DFT results

A sheet of Ga2SeS was studied in MS0, where its ionisation energy equals 6.2 eV.